- second intermediate in the aqueous cleavage of the Si-Si bond of SiF-Si at a corner of a ten-atom cage cut from silicon and capped with H, as on a (111) face (a cluster model of silicon) by NH2O⁻, 3 further explicit waters, etchant at 1 mol/L, associative path; at this point: with the bond broken and a new group on the center: ωB97M-V/SMD//B3LYP-D4 intrinsic atomic orbital partial charge on the central silicon atom 1.10 e, q_IAO(leaving Si) -0.30 e
- third transition state in the aqueous cleavage of the Si-Si bond of SiH-Si at a corner of a ten-atom cage cut from silicon and capped with H, as on a (111) face (a cluster model of silicon) by NH2O⁻, 3 further explicit waters, etchant at 1 mol/L, associative path; at this point: H transfer: ωB97M-V/SMD//B3LYP-D4 intrinsic atomic orbital partial charge on the central silicon atom 0.67 e, q_IAO(leaving Si) 0.03 e
- third transition state in the aqueous cleavage of the Si-Si bond of Si(NH2)3-SiH3 (a cluster model of silicon-rich nitride) by F⁻, 3 further explicit waters, etchant at 1 mol/L, associative path; at this point: H transfer: ωB97M-V/SMD//B3LYP-D4 intrinsic atomic orbital partial charge on the central silicon atom 1.85 e, q_IAO(leaving Si) 0.06 e
- second TS for breaking the Si-Si bond of SiH2(SiH3)-SiH3 (model cluster for silicon) by water in water, 6 further explicit waters, in pure water, direct path with no adduct; at this point: H transfer: ωB97M-V/SMD//B3LYP-D4 intrinsic atomic orbital partial charge on the central silicon atom 0.83 e, q_IAO(leaving Si) -0.09 e
- third transition state in the aqueous oxidation of the Si-H bond of Si(CH3)3-H (a cluster model of hydrogen-rich SiC or SiCO) by HO2⁻, 3 further explicit waters, etchant at 1 mol/L, multistep oxidation; at this point: H-O forms and O-O breaks: ωB97M-V/SMD//B3LYP-D4 intrinsic atomic orbital partial charge on the central silicon atom 1.59 e, q_IAO(leaving H) -0.59 e
- third transition state in the aqueous cleavage of the Si-Si bond of SiF2-Si on an edge of a ten-atom cage cut from silicon and capped with H, as on a (100) face (a cluster model of silicon) by F⁻ with NH4⁺, 3 further explicit waters, etchant at 1 mol/L, its parts already together, associative path; at this point: Si-O forms: ωB97M-V/SMD//B3LYP-D4 intrinsic atomic orbital partial charge on the central silicon atom 1.66 e, q_IAO(leaving Si) -0.42 e, forming-bond Si–O Wiberg index 0.23
- fourth intermediate in the aqueous cleavage of the Si-Si bond of SiF2-Si on an edge of a ten-atom cage cut from silicon and capped with H, as on a (100) face (a cluster model of silicon) by NH2O⁻, 3 further explicit waters, etchant at 1 mol/L, associative path; at this point: with the bond broken and a new group on the center: ωB97M-V/SMD//B3LYP-D4 intrinsic atomic orbital partial charge on the central silicon atom 1.61 e, q_IAO(leaving Si) -0.42 e
- second intermediate in the aqueous cleavage of the Si-Ge bond of SiH2(OH)-GeH3 (a cluster model of SiGe) by F⁻ with NH4⁺, 3 further explicit waters, etchant at 1 mol/L, its parts already together, associative path; at this point: with the bond broken and a new group on the center: ωB97M-V/SMD//B3LYP-D4 intrinsic atomic orbital partial charge on the central silicon atom 1.43 e, q_IAO(leaving Ge) -0.35 e, Wiberg bond order of the new Si–F bond 0.59
- the third transition state in the aqueous cleavage of the Si-H bond of SiH2(CH3)-H (a cluster model of hydrogen-rich SiC or SiCO) by OH⁻, 3 further explicit waters, etchant at 1 mol/L, associative path; at this point: H transfer: ωB97M-V/SMD//B3LYP-D4 intrinsic atomic orbital partial charge on the central silicon atom 1.21 e, q_IAO(leaving H) -0.43 e
- intermediate in the aqueous cleavage of the Si-Ge bond of Si(GeH3)(SiH3)(OH)-GeH3 (a cluster model of SiGe) by water, 3 further explicit waters, in pure water, direct path with no adduct; at this point: with the bond broken and a new group on the center: ωB97M-V/SMD//B3LYP-D4 intrinsic atomic orbital partial charge on the central silicon atom 1.07 e, q_IAO(leaving Ge) -0.35 e